{"compound": "Br adlayer on the Si-terminated Mo5Si3(110) surface", "system": "1.01 nm² of surface per periodic cell", "method": "rev-vdW-DF2", "Φ(θ = 1.0 nm⁻²) [eV]": 4.93, "adsorbate Bader charge, averaged over the adlayer, at 1.0 adsorbates/nm² [e]": -0.46, "Φ(θ = 2.0 nm⁻²) [eV]": 4.94, "adsorbate Bader charge, averaged over the adlayer, at 2.0 adsorbates/nm² [e]": -0.45, "Φ(θ = 3.0 nm⁻²) [eV]": 4.94, "adsorbate Bader charge, averaged over the adlayer, at 3.0 adsorbates/nm² [e]": -0.45}